Calculated properties

compound	case	functional	remark	¹⁷O quadrupolar coupling constant C_Q [MHz]
amorphous InGaZnO4	O atom (bonded to 2 In, 1 Ga and 1 Zn; 3.09 Å from the defect) at interstitial H (charge +1; as a hydroxyl; nearest metals Ga at 2.5 Å, Zn at 2.5 Å, Zn at 2.7 Å, Ga at 2.7 Å and Ga at 2.8 Å)	LAK on r2SCAN geometries	such values missed their lab check; a learned potential made the glass; includes a lasting rearrangement of the glass	2.33